Calculated properties

- OH-terminated amorphous HfO2 (6.7 OH nm⁻²), reaction HfCl4 → HfCl3* + Cl* at a full inhibitor layer of pinacolborane (bound by HBpin + H* → BC6H12O2* + H2; 3.3 per nm²), less one molecule per cell,, A = 1.19 nm², P = 10 Pa: transition-state theory on r²SCAN+rVV10 (remark: not checked against measurements; from a constrained structure, not a true saddle; one patch of a glass that a learned potential made; the product can fall back, so it assumes a further step that takes 1 s; the top may be a constrained point on the way into the layer; with estimated vibrations) log10(r_net / s⁻¹) per site at 150 °C, competing reactions neglected 0.9, log10(r_net / s⁻¹) per site at 250 °C, competing reactions neglected -1.9, log10(r_net / s⁻¹) per site at 350 °C, competing reactions neglected -3.7
- bare (100) face of TiN, reaction C5H9O2* → C4H9* + CO2 at a full inhibitor layer of pivalic acid (bound by tBuCOOH → C5H9O2* + ½ H2; 3.9 per nm²), 1.78 nm² supercell: transition-state theory on optB88-vdW//r²SCAN+rVV10 (remark: r2SCAN+rVV10 missed its lab check on layers' densities and losses; from a constrained structure, not a true saddle; its electronic state is in doubt; the path was followed in a higher electronic state; the saddle may be that of another motion; with estimated vibrations) Arrhenius Ea,fwd at 250 °C 3.15 eV, log10 of the forward rate constant in s⁻¹ at 250 °C -17.0, log10 kr (reverse reaction, kr in s⁻¹) at 250 °C 5.6
- clean tungsten (110) surface, reaction MoCl5 → MoCl4* + Cl* at a full inhibitor layer of (3-aminopropyl)triethoxysilane (bound by APTES → SiC7H18NO2* + C2H5O*; 1.3 per nm²), A = 1.48 nm², P = 10 Pa: transition-state theory on rev-vdW-DF2//r²SCAN+rVV10 (remark: not checked against measurements; from a constrained structure, not a true saddle; other bonds change too; the adsorbed precursor is ionized, so this holds only at about one per cell; the reference layer relaxed to a lower form; with estimated vibrations) log10(r_net / s⁻¹) per site at 250 °C, competing reactions neglected 4.1, log10(r_net / s⁻¹) per site at 400 °C, competing reactions neglected 4.1, log10(r_net / s⁻¹) per site at 550 °C, competing reactions neglected 4.0
- amorphous SiO2 with 4.1 OH per nm² after the reaction O-H* + CoCp(CO)2 → O-Co(CO)2* + CpH, H2 adsorbed, 1.45 nm² supercell: transition-state theory on rev-vdW-DF2//r²SCAN+rVV10 (remark: not checked against measurements; one patch of a glass that a learned potential made; the precursor's own reaction is doubtful; the slab has a lower form) log10 of the rate coefficient for molecular desorption in s⁻¹ at 150 °C 12.5, log10 of the rate coefficient for molecular desorption in s⁻¹ at 250 °C 12.4, log10 of the rate coefficient for molecular desorption in s⁻¹ at 350 °C 12.3, log10 of the rate coefficient for molecular desorption in s⁻¹ at 450 °C 12.2
- clean molybdenum (110) surface, reaction Ru(EtCp)(dmpd) → Ru(dmpd)* + EtCp* (Ru(EtCp)(dmpd) = (2,4-dimethylpentadienyl)(ethylcyclopentadienyl)ruthenium), A = 1.12 nm², P = 10 Pa: transition-state theory on rev-vdW-DF2//r²SCAN+rVV10 (remark: this method missed its lab check on sticking probabilities; a higher saddle may lie on the way; crowded by its periodic images; the adsorbed molecule has a nearly broken bond; with estimated vibrations) log10(r_net / s⁻¹) per site at 150 °C, competing reactions neglected -15.9, log10(r_net / s⁻¹) per site at 250 °C, competing reactions neglected -10.4, log10(r_net / s⁻¹) per site at 350 °C, competing reactions neglected -6.7, log10(r_net / s⁻¹) per site at 450 °C, competing reactions neglected -4.0
- Ru(0001) with 1 ML of H in fcc hollow sites, reaction MoOCl4 → MoCl4* + O*, A = 1.01 nm², P = 10 Pa: transition-state theory on rev-vdW-DF2//r²SCAN+rVV10 (remark: this method missed its lab check on sticking probabilities; another reaction may be faster; crowded by its periodic images; the adsorbed molecule is an ion; the product can fall back, so it assumes a further step that takes 1 s; with estimated vibrations) log10(r_net / s⁻¹) per site at 150 °C, competing reactions neglected -17.1, log10(r_net / s⁻¹) per site at 250 °C, competing reactions neglected -16.1, log10(r_net / s⁻¹) per site at 350 °C, competing reactions neglected -15.4, log10(r_net / s⁻¹) per site at 450 °C, competing reactions neglected -14.9
- Co(0001), with a full layer of H in fcc hollows, reaction MoO2Cl2 → MoOCl2* + O*, 0.84 nm² cell, gas at 10 Pa: transition-state theory on optB88-vdW//r²SCAN+rVV10 (remark: r2SCAN+rVV10 missed its lab check on sticking probabilities; another reaction may be faster; from a constrained structure, not a true saddle; with estimated vibrations) log k (base 10, k in s⁻¹) for the surface reaction from the adsorbed state at 250 °C -13.3
- Si0.5Ge0.5(100)-(2×1), with one H on each dimer atom versus methylated amorphous SiO2 (a model of SiOCH), with 2.8 Si-CH3 and 1.4 OH per nm², initial uptake of bis(ethylcyclopentadienyl)ruthenium with no inhibitor, precursor at 10 Pa: transition-state theory on rev-vdW-DF2//r²SCAN+rVV10 (no better than guessing on published processes) (remark: this method missed its lab check on sticking probabilities; first steps on ideal surfaces, not a film's selectivity; one patch of a glass that a learned potential made; the slab may have a lower form; this approach missed its lab check on selectivity; uptake on SiOCH may be too high) log10 of the uptake rate on SiGe:H relative to that on SiOCH, 250 °C 1.4, log10 of the uptake rate on SiGe:H relative to that on SiOCH, 350 °C 0.6
- Si0.5Ge0.5(100):OH,H with OH on Si and H on Ge in each dimer, alternating sides along the row, reaction Ge-H* + MoO2Cl2 → Ge-(MoO2Cl2·H)*, A = 1.22 nm², P = 10 Pa: transition-state theory on r²SCAN+rVV10 (remark: this method missed its lab check on sticking probabilities; a lower, reacted state exists; one random arrangement of the alloy; with estimated vibrations) log10 of the forward prefactor in s⁻¹ at 250 °C, with the adsorbed state as the initial state 12.7, log k (base 10, k in s⁻¹) for the surface reaction from the adsorbed state at 250 °C 6.7
- Cu(100)-c(2×2)-Cl (fourfold hollow sites), reaction Ru(tmm)(CO)3 → Ru(tmm)(CO)2* + CO* (and then CO leaves to the gas; Ru(tmm)(CO)3 = tricarbonyl(trimethylenemethane)ruthenium), A = 1.01 nm², P = 10 Pa: transition-state theory on rev-vdW-DF2//r²SCAN+rVV10 (remark: this method missed its lab check on sticking probabilities; a higher saddle may lie on the way; an upper limit) log10(r_net / s⁻¹) per site at 150 °C, competing reactions neglected -20.0, log10(r_net / s⁻¹) per site at 250 °C, competing reactions neglected -16.1, log10(r_net / s⁻¹) per site at 350 °C, competing reactions neglected -13.5, log10(r_net / s⁻¹) per site at 450 °C, competing reactions neglected -11.6
- F-terminated amorphous Al2O3 (7.2 F nm⁻²), reaction Mo(PhEt)2 → Mo(PhEt)* + PhEt (Mo(PhEt)2 = bis(ethylbenzene)molybdenum), A = 2.22 nm², P = 10 Pa: transition-state theory on HSE06-D3(BJ)//r²SCAN+rVV10 (remark: r2SCAN+rVV10 missed its lab check on sticking probabilities; a higher saddle may lie on the way; a lower path may exist; a structure isn't fully relaxed; its electronic state is in doubt; one patch of a glass that a learned potential made; the saddle covers only part of the step; the slab has a lower form) log10 γ (γ = reaction probability per collision) at 250 °C -17.0
- amorphous MoO3 with 4.1 OH per nm² (a model of molybdenum's native oxide), carrying the product of Ru(PhEt)(Et-chd) → Ru(PhEt)* + Et-chd, reaction Ru(PhEt)* + H2 → RuH(PhEt)* + H* (with that H on an atom that held the fragment), 1.46 nm² supercell: rev-vdW-DF2//r²SCAN+rVV10 (remark: not checked against measurements; a lower path may exist; a structure isn't fully relaxed; from a constrained structure, not a true saddle; includes a rearrangement of the surface; its electronic state is in doubt; one patch of a glass that a learned potential made; the precursor's own reaction is doubtful) activation energy Ea referenced to the adsorbed state 1.06 eV